Computed values

amorphous In-Ga-Zn oxide (In:Ga:Zn = 1:3:6), Zn atom (bonded to 4 O; 3.48 Å from the defect) at an O vacancy (charge +2; the missing O was bonded to 1 In, 2 Ga and 1 Zn; nearest metals Zn at 2.3 Å, In at 2.6 Å, Ga at 2.8 Å, Ga at 2.9 Å and Ga at 3.1 Å) | r2SCAN (remark: not checked against measurements; a learned potential made the glass; without the cell's charged background, about 0.2 eV higher per unit of positive charge; with the core hole its sign may differ) | Zn 1s binding energy shift in the initial-state approximation, relative to the Zn mean in the pristine film 0.02 eV | Zn 1s BE shift (initial state only, same atom, defective minus pristine) 0.22 eV
bare tungsten(110), tricarbonyl(trimethylenemethane)ruthenium adsorbed on a full inhibitor layer of acetylacetone (enol) (bound by Hacac → C5H7O2* + ½ H2; 2.7 per nm²), less one molecule per cell,, 1.48 nm² cell, gas at 10 Pa | transition-state theory on r2SCAN+rVV10 (remark: not checked against measurements; with estimated vibrations) | log10 of the equilibrium fractional coverage of the molecular (non-dissociated) precursor state at 250 °C, ignoring its reactions 0.0